First-principles data

GaAlSSe2 (Cc), neutral aluminum-on-gallium antisite defect, 30 atoms per supercell, pure elements as reference
functional: r2SCAN
formation enthalpy: -0.86 eV

In4Al2P3As3 (Pmm2), neutral arsenic vacancy (site 1 of 3), 24 atoms per supercell, pure elements as reference
functional: PBEsol
formation enthalpy: 2.94 eV

In2Ga5P4As3 (Cm), neutral P vacancy (site 3 of 4), 28-atom cell, from the pure elements
functional: r2SCAN+D4
formation enthalpy: 3.97 eV

ordered Ga0.875Al0.125As0.25Sb0.75 (Pm), neutral antimony vacancy (site 2 of 6), 32 atoms per supercell, pure elements as reference
functional: MS-B86bl
remark: doubtful: it includes the strain energy of another functional's geometry
formation enthalpy: 2.39 eV

Sn3GeSi2 (I-4m2), neutral tin vacancy (next to 2 Ge and 2 Si), 30 atoms per supercell, pure elements as reference
functional: r2SCAN
remark: doubtful: it includes the strain energy of another functional's geometry
formation enthalpy: 3.57 eV

La2AgSi2 (P4/mbm), neutral boron interstitial, 30 atoms per supercell, pure elements as reference
functional: PBEsol
formation enthalpy: 0.68 eV

CaYRh2 (P4/mmm), neutral Ca vacancy, 32-atom cell, from the pure elements
functional: PET-OMat-S (machine-learned potential)
formation enthalpy: 2.94 eV

ThPtIn (P-62m), neutral Th vacancy, 27-atom cell, from the pure elements
functional: MACE-MPA-0 (machine-learned potential)
formation enthalpy: 3.02 eV

YPd7 (Fm-3m), neutral hydrogen interstitial, 32-atom host supercell, Pd-rich regime
functional: PBEsol
formation enthalpy: -0.49 eV

La4IrPdTe2 (P2/m), neutral Te vacancy (site 1 of 2), 32-atom cell, from the pure elements
functional: PBEsol
formation enthalpy: 3.35 eV

InGa3Se4, neutral In vacancy in a sheet, 32-atom cell, from the pure elements
functional: r2SCAN
formation enthalpy: 2.79 eV

Ti2Pt9Ge (P4/mmm), neutral platinum vacancy (site 3 of 4), 24 atoms per supercell, pure elements as reference
functional: PBEsol
formation enthalpy: 2.08 eV

Mo2Se3Te (R3m), neutral Mo vacancy (next to 6 Se), 24-atom cell, from the pure elements
functional: MACE-MPA-0 (machine-learned potential)
remark: doubtful: it includes the strain energy of another functional's geometry
formation enthalpy: 3.72 eV

iridium(VI) oxide (IrO3) (R-3c), neutral iridium vacancy, 32-atom host supercell, O-rich regime
functional: HSE06
remark: doubtful: it includes the strain energy of another functional's geometry
formation enthalpy: 6.05 eV

In3SbSe2 (I4/mmm), neutral selenium-on-antimony antisite defect, 30 atoms per supercell, pure elements as reference
functional: LDA
remark: doubtful: it includes the strain energy of another functional's geometry
formation enthalpy: -0.66 eV

Ga6P3As2Sb (Pm), neutral gallium vacancy (site 3 of 6), 24 atoms per supercell, pure elements as reference
functional: r2SCAN+D3(BJ)
formation enthalpy: 3.20 eV